Computed values

1. (101) surface of α-cristobalite SiO2 with 4.9 chlorine atoms per square nanometer, etch step (*O)SiCl3 + Cl2(g) → *OCl + SiCl4(g) (Cl2 breaking the last Si-O back bond; once the site has reacted with 2 HCl), 1.63 nm² cell: r2SCAN+rVV10 r(O–Cl) (newly formed bond, product) 1.69 angstrom
2. rhodium metal in Fm-3m, large single-layer 2D island on the (110) terrace, unreconstructed, Wulff shape at 0 K from the step along [1-10], the step along [1-12] and the step along [001]: DFT (PBEsol) (remark: the same calculation in r2SCAN+rVV10 missed its lab check; not converged with the slab's thickness or the k-mesh; sensitive to numerical error, as the lowest step costs so little) island width ratio w_max/w_min 137.45, island perimeter fraction of [1-10]-oriented steps 99 %, island perimeter fraction of [1-12]-oriented steps 1 %, island perimeter fraction of [001]-oriented steps 0.0 %
3. 4H-SiC in P63mc, B on C's site next to Si on C's site, 4H polytype, charge 0, spin 1/2, on the quasi-cubic site of C and the quasi-cubic site of C, about C1 symmetry, nucleus: Si with 4 Si at 2.16 to 2.20 Å, part of the defect, 2.95 Å from the atom with the most spin: r2SCAN on HSE06 geometries (remark: the isotropic part lacks core polarization) isotropic hyperfine constant a(²⁹Si) -51.8 MHz, ²⁹Si dipolar hyperfine coupling T (A∥ = a_iso + 2T) -29.1 MHz
4. bare Ru(0001), N atom (bonded to C and Ta, and to Ru of the surface) of intact adsorbed Ta(NtBu)(NEt2)3, coverage 0.63 per nm²: r2SCAN ΔSCF on r2SCAN+rVV10 geometries (remark: its lab check passed, but had no case like this) N 1s binding energy (referenced to the Fermi level, calibrated to one measured line) 396.68 eV
5. H3O⁺-assisted Ge–O cleavage by aqueous HF in GeF3-OSiH3 (a cluster model of oxidized SiGe), 3 further explicit waters, etchant at 1 mol/L, its parts already together, associative path: ωB97M-V/C-PCM//B3LYP-D4 (remark: this method missed its lab check; the change with temperature is unreliable; the vibrations don't confirm a saddle) base-10 logarithm of the per-bond Eyring rate in s⁻¹ at 80 °C and a pre-associated etchant concentration of 1 mol L⁻¹ 4.8
6. Si vacancy near the SiO2/relaxed Si0.5Ge0.5(001) interface, 8.9 Å into the Si0.5Ge0.5 from interface 2, at a site bonded to 2 Ge + 2 Si: TASK (remark: one site in one model; not converged with the cell's size; the same calculation in HSE06 missed its lab check) spacing of the (q/q−1) and (q+1/q) charge transition levels, U_eff = ε(q/q−1) − ε(q+1/q), at q = 0 0.41 eV, spacing of the (q/q−1) and (q+1/q) charge transition levels, U_eff = ε(q/q−1) − ε(q+1/q), at q = -1 0.15 eV
7. hydrogen-terminated silicon (111) with one hydrogen atom on each outermost silicon atom, reacted acetone (turned into C3H7O (with H from the slab, on Si)), coverage 0.87 per nm²: r2SCAN on r2SCAN+rVV10 geometries (remark: other products may be lower) change in vacuum level on adsorption (after minus before) -0.23 eV
8. diffusion of the O self-interstitial along the (110) twin boundary in monoclinic ZrO2, charge 0: DFT (PBEsol) (remark: the same calculation in r2SCAN missed its lab check) point-defect segregation energy from bulk ZrO2 (negative if exothermic) -0.28 eV
9. 2H-molybdenum disulphide, Se–Ti complex (Se_S–Ti_Mo), 2H polytype, at the measured lattice, charge -2, atom: Ti with 5 S at 2.40 Å and 1 Se at 2.52 Å, part of the defect: DFT (r2SCAN) ground-state partial charge on titanium from Bader analysis 1.57 e
10. copper(I) oxide in Pn-3m, Na–Zn complex (Na_Cu–Zn_Cu), in its lowest form at each charge: DFT (r2SCAN) (remark: not checked against measurements) lowest principal elastic dipole moment at charge -1 and EF = Ev (positive sign: defect expands the lattice) 1.7 eV, P2 (principal elastic dipole components ordered P1 ≤ P2 ≤ P3, positive = expansive), q = -1, EF = E_VBM 2.3 eV, maximum eigenvalue of the elastic dipole tensor Pij for q = -1 and EF = E_VBM (positive = expansive) 3.0 eV
11. isolated slab with 8 metal-atom layers built from bulk ferroelectric Pca21 Hf0.5Zr0.5O2 in the (011) orientation, polar axis c, Hf and Zr in alternate planes, with 4 H2O taken up on each face and 1 × (H⁺ taken off on the positive face and H⁺ added on the negative face) per 37 Å² cell: one-shot HSE06 on r2SCAN+rVV10 orbitals and geometries (remark: not checked against measurements; some molecules are loosely bound and turn easily; sensitive to the arrangement of H; the k-mesh can miss a band edge) electron affinity from the bulk CBM at the positive polar surface 1.51 eV, electron affinity from the bulk CBM at the negative polar surface 1.32 eV
12. the gas-phase addition Mo((CH3)3CN)2(N(CH3)2)2 + CH3OH → Mo((CH3)3CNH)((CH3)3CN)(N(CH3)2)2(CH3O): PBE0-D3(BJ)//ωB97X-D3(BJ) (remark: not checked against measurements) ΔH_rxn at 298 K -21.0 kJ mol⁻¹
13. ZrSiO4 in the amorphous state, reaction Zr-O + NH3 → Zr-NH2 + H-O of one molecule with one Zr-O bond, at one 2.19 Å bond picked as typical, with the attacked Zr bonded to 7 O, and the leaving O to 1 Si and 2 Zr at angles of 102° and 105° to the bond: transition-state theory on r2SCAN+rVV10 (remark: not checked against measurements; a learned potential made the glass; other bonds change too; includes the molecule's move from another atom, where it may react more easily; leaves out any barrier to the bond's final parting; no tunnelling or back reaction) log10 prefactor (s⁻¹, incl. ZPE term, 25 °C) 15.3, log10 prefactor (s⁻¹, incl. ZPE term, 400 °C) 14.0, log10 prefactor (s⁻¹, incl. ZPE term, 900 °C) 13.7
14. the reaction CH3NCH2* → CH3N* + CH2* on Al/Cu-terminated θ-CuAl2(101): harmonic transition-state theory on r2SCAN+rVV10//rev-vdW-DF2 (remark: the same calculation in rev-vdW-DF2 missed its lab check on barriers) log10 of the forward rate constant in s⁻¹ at 200 °C -1.8, log10 of the forward rate constant in s⁻¹ at 300 °C 0.9, log10 of the forward rate constant in s⁻¹ at 400 °C 2.8, log10 of the reverse rate constant in s⁻¹ at 300 °C, per site at unit coverages -2.6, log₁₀ of the surface reaction probability per collision from the gas phase at 300 °C -2.0
15. Si2N2O in Cmc21, B on Si's site next to N on O's site, charge +1, spin 1/2, about C1 symmetry, nucleus: N with 1 N at 1.53 Å and 3 Si at 1.77 to 1.83 Å, 1.53 Å from the atom with the most spin: hybrid DFT (HSE06) nitrogen-14 hyperfine interaction tensor eigenvalue closest to zero 5.09 MHz, ¹⁴N A-tensor eigenvalue of intermediate magnitude -5.47 MHz, largest-magnitude principal component of the nitrogen-14 hyperfine interaction -6.77 MHz, part of the ¹⁴N hyperfine constant a_iso due to core-electron spin polarization -2.18 MHz
16. corundum (aluminum oxide), Ca–F complex (Ca_Al–F_O), charge +1, spin 1/2, about C1 symmetry, nucleus: Ca with 5 O at 2.07 to 2.30 Å and 1 F at 2.10 Å, part of the defect, 4.06 Å from the atom with the most spin: hybrid DFT (HSE06) (remark: the isotropic part lacks core polarization) isotropic ⁴³Ca hyperfine coupling a -11.8 MHz, anisotropic ⁴³Ca hyperfine constant b (A∥ = a + 2b) -3.55 MHz
17. slab of Ge(111) whose top-layer atoms are each capped with one H, etch step (*Ge)SiCl3 + HF(g) → *GeH + SiCl3F(g) (HF breaking the last Si-Ge back bond), 1.25 nm² cell: HSE06-D3(BJ)//r2SCAN+rVV10 (remark: r2SCAN+rVV10 missed its lab check on barriers) energy barrier from the adsorbed reactants to the transition state 1.98 eV, barrier height relative to the separated reactants 1.79 eV, backward barrier from the surface-bound products 2.59 eV
18. Ta4N3 in I4/mmm, substitutional Ir impurity at the N site (Ir_N), vacancy-ordered rock-salt structure, the lowest of the inequivalent sites: optB86b-vdW on r2SCAN geometries (remark: not checked against measurements) solution energy of Ir relative to bulk Ir and N2 7.22 eV
19. clean W(110) surface, surface W atom (bonded to H and 10 W; level with the adsorbate-free surface's top heavy atom) beside intact adsorbed ZnEt2, coverage 0.88 per nm²: RPBE ΔSCF on r2SCAN+rVV10 geometries (remark: its lab check passed, but had no case like this; at best metastable, as a reacted form is lower) W 4f7/2 binding energy (referenced to the Fermi level, calibrated to one measured line) 31.19 eV, ΔBE(W 4f7/2) vs. the substrate peak -0.20 eV
20. amorphous GaZnO_x (Ga/Zn = 1/1), Zn atom (bonded to 4 O; to 5 O without the defect; 2.48 Å from the defect) at interstitial H (charge +1; as a hydroxyl; nearest metals Zn at 2.5 Å, Ga at 2.5 Å, Zn at 2.5 Å, Zn at 2.6 Å and Ga at 2.8 Å): DFT (r2SCAN) (remark: not checked against measurements; a learned potential made the glass; includes a lasting rearrangement of the glass; without the cell's charged background, about 0.2 eV higher per unit of positive charge; with the core hole its sign may differ) Zn 1s binding energy shift in the initial-state approximation, relative to the Zn mean in the pristine film 0.27 eV, initial-state chemical shift of the Zn 1s XPS binding energy from the same atom's defect-free value 0.24 eV
21. amorphous In-Zn oxide (In:Zn = 1:3), O atom (bonded to 4 Zn; 2.80 Å from the defect) at an O vacancy holding one H (charge -1; as H on metal; the missing O was bonded to 3 In and 1 Zn; nearest metals In at 1.6 Å, In at 2.0 Å, Zn at 2.3 Å, In at 2.7 Å and In at 3.6 Å): LAK on r2SCAN geometries (remark: such values missed their lab check; a learned potential made the glass; it may ionize in a larger cell; metals trap two of the electrons, and in HSE06 such forms are almost never as stable as charge +1) ¹⁷O QCC (C_Q) 2.58 MHz
22. clean Ir(111) surface, band of the C-H stretch of CH3 bonded to N (the lower in wavenumber of 2 such; 2 modes per cell) at the reacting site before the step SiMe3* → SiMe2* + Me* (earlier: SiMe3(NMe2) dissociates at its bond to NMe2), 1.0 nm² cell: DFT (PBEsol) (remark: such values missed their lab check in r2SCAN+rVV10) intensity-weighted ⟨ν̃_harm⟩ 2690 cm^-1
23. aluminium fluoride, F recoil, α-AlF3 structure, bonded to 2 Al, 176-atom cell at 0 K, kicked along [-0.81 -0.19 1 0.1], 79° from pointing at a bonded neighbour, on a line that passes 0.8 Å from the F atom 3.3 Å ahead: r2SCAN molecular dynamics max. PKA displacement (E_PKA = 11.9 eV) 1.95 angstrom, max. PKA displacement (E_PKA = 14.3 eV) 2.09 angstrom, max. PKA displacement (E_PKA = 17.2 eV) 2.22 angstrom, max. PKA displacement (E_PKA = 20.6 eV) 2.37 angstrom, max. PKA displacement (E_PKA = 24.8 eV) 2.63 angstrom, max. PKA displacement (E_PKA = 29.7 eV) 2.71 angstrom
24. carbon in Fd-3m, As–C complex (As_C–C_i), charge -1, Cs symmetry, local vibrational mode: the 4th highest of 5 found about its light atoms, mostly of atoms other than the defect's C: DFT (r2SCAN) (remark: the defect has a further local mode, which wasn't calculated) harmonic vibrational frequency 1433 cm^-1